Simulation summary

Sn2Se [P6_3/mmc] was studied in r2SCAN (remark: doubtful), where its density of states N(E) averaged over approximately E_F ± 0.2 eV equals 0.414 states/eV per atom.